First-principles data

## orthorhombic Cr2 Ir1 Se5 in Pnma
r2SCAN+rVV10 results
computed direct gap Eg^dir: 0.71 eV